DFT results

## monoclinic Co$_{2}$MnNb$_{4}$Se$_{12}$ (C2/m)
r2SCAN+rVV10 results
states at the Fermi level per eV per atom of its element (Co 3d): 0.17
states at the Fermi level per eV per atom of its element (Mn 3d): 0.65
states at the Fermi level per eV per atom of its element (Nb 4d): 0.52
states at the Fermi level per eV per atom of its element (Se 4p): 0.060